{"formula": "In2GaAs3", "sg": "C2/m", "xc": "PBEsol", "shortest In–neighbor distance in the first coordination shell [angstrom]": 2.760, "longest In bond length in the first coordination shell [angstrom]": 3.277}